Simulation summary

crystal  symmetry  case  method  remark  classical energy barrier to three-dimensional migration (no ZPE) [eV]  migration energy E_m for three-dimensional diffusion including r2SCAN ZPE [eV]
TaSi2 (tantalum disilicide)  P6_222  diffusion of interstitial N  PBEsol on rescaled r²SCAN geometries  not checked against measurements; a lower path may have been missed  1.06  1.02
RhSi (rhodium monosilicide)  Pnma  diffusion of interstitial I, stable configuration: substitutional I on the Si sublattice plus the ejected Si atom  PBEsol on rescaled r²SCAN geometries  not checked against measurements; the lowest interstitial has a host atom off its site, which may take a high barrier to reach; the small cell strains the interstitial, raising its energy; the small cell strains the saddle, raising its energy; a lower path may have been missed  2.91  2.89